[LDA] MoP [P63/mmc], +1% biaxial strain in the (0001) plane: density of states at the Fermi energy = 0.411 states/eV per atom, average electron speed at the Fermi level = 6.165 10⁵ m/s, total energy per atom referenced to zero strain = 3.761 meV/atom, mean in-plane stress (negative in compression) = 3.977 GPa